## AuGaSe2 [P-4m2, no. 115]
PBEsol results
volume: 24.3 Å³ per atom

## ordered AgInSe0.5S0.5Te [P1, no. 1]
LDA results
volume: 27.9 Å³ per atom

## CsNaHgSe2 [I-4m2, no. 119]
PET-OMat-S (machine-learned potential) results
elastic constant C44: 6.01 GPa
Poisson's ratio (Hill average): 0.279
longitudinal speed of sound in a polycrystal: 2.334 km/s
transverse speed of sound in a polycrystal: 1.292 km/s
elastic Debye temperature: 134.7 K

## TaV4Mo3 [P4/mmm, no. 123]
HSE06 results
density of states within about 0.2 eV of the Fermi level: 0.911 states/eV per atom

## SnGe4C [I-4m2, no. 119], P = 3 GPa
HSE06 results
lowest optical phonon at the zone centre (negative if imaginary): 54.39 cm⁻¹

## Ti3O [Cmmm, no. 65]
HSEsol results
lowest optical phonon at the zone centre (negative if imaginary): 186.1 cm⁻¹

## Ca3AgSn2 [P4/mmm, no. 123]
SevenNet-l3i5 (machine-learned potential) results
volume: 27.7 Å³ per atom

## TaCoSn [F-43m], on the lattice of VCoSn
PBEsol results
computed band gap: 1.10 eV

## Li2TlAlSe4 [I-4], -2% biaxial strain in the (001) plane
r2SCAN results
lowest optical phonon at the zone centre (negative if imaginary): 58.19 cm⁻¹
mean electronic relative permittivity: 5.955
long-wavelength refractive index (mean over directions): 2.440

## ordered Si0.5Ge2.5P4 [Cc, no. 9]
rev-vdW-DF2 results
remark: doubtful: it includes the strain energy of another functional's geometry
energy of mixing from Si3P4 and Ge3P4 in the P31c structure: 2.081 meV/atom

## Zr2CoNi [P21/m, no. 11], P = 12 GPa
PBEsol results
volume: 14.8 Å³ per atom

## AgCuAl2O4 [P-6m2, no. 187], (0001)-plane biaxial strain: -2.4%
MACE-MPA-0 (machine-learned potential) results
energy relative to the unstrained cell: 14.67 meV/atom
mean in-plane stress, positive in tension: -9.537 GPa

## HfZr2SiO8 [P-42m], on the lattice of HfZr2TiO8
r2SCAN+D3(BJ)-ATM results
computed band gap: 4.15 eV

## Ti6O [P-31m, no. 162], (11-20)-plane biaxial strain: +2%
HSE06 results
lowest optical phonon at the zone centre (negative if imaginary): 166.2 cm⁻¹

## MnFe2Pt [R-3m]
BEEF-vdW results
remark: not the ground state
volume: 13.8 Å³ per atom

## WTiSiGe3 [Amm2, no. 38]
HSE06 results
density of states within about 0.2 eV of the Fermi level: 0.295 states/eV per atom